| formula | symmetry | system | functional | remark | emission width at 300 K (electron capture at charge 0) [eV] |
|---|---|---|---|---|---|
| tetragonal hafnium(IV) oxide | P42/nmc | vanadium substitutional on Hf | DD-RSH-CAM | a charge may not be stable; this method missed its lab check on levels | 0.89 |